Simulation summary

Si-terminated MnP-type RhSi(011) (axes b < a < c) precovered with 15.2 F per nm² with adsorbed atomic H (slab area 1.58 × 10⁻¹⁴ cm² per cell) was studied in rev-vdW-DF2 (remark: the surface itself rearranges; the layer rearranges into a lower form than its reference; an adsorbed state may be short-lived; the layer has a lower arrangement that the search missed; may include a further rebuilding of the surface; the layer is metastable), where its d_min(H–Rh), adsorbate H to surface Rh equals 1.68 Å.